First-principles data

| formula | method | remark | result |
|---|---|---|---|
| the gas-phase reaction YCp3(CO) → YCp3 + CO | a collision-limit estimate on PBE0-D3(BJ) | not checked against measurements | upper bound on log10(k∞/s⁻¹) at 200 °C 11.8; upper bound on log10(k∞/s⁻¹) at 300 °C 12.8 |
| gas-phase reaction Si(OMe)3(OtBu) → Si(OMe)3 + OtBu | a collision-limit estimate on ωB97M-V//PBE0-D3(BJ) | not checked against measurements | upper bound on log10(k∞/s⁻¹) at 200 °C -38.4; upper bound on log10(k∞/s⁻¹) at 300 °C -28.2; upper bound on log10(k∞/s⁻¹) at 400 °C -20.9 |
| gas-phase reaction GaH2(OMe) → GaH2 + OMe | a collision-limit estimate on ωB97M-V//PBE0-D3(BJ) | not checked against measurements | upper bound on log10(k∞/s⁻¹) at 200 °C -24.5; upper bound on log10(k∞/s⁻¹) at 300 °C -17.1; upper bound on log10(k∞/s⁻¹) at 400 °C -11.9 |
| gas-phase reaction SnFCl3 → SnCl3 + F | a collision-limit estimate on PBE0-D3(BJ) | not checked against measurements | upper bound on log10(k∞/s⁻¹) at 200 °C -30.5; upper bound on log10(k∞/s⁻¹) at 300 °C -22.2; upper bound on log10(k∞/s⁻¹) at 400 °C -16.3 |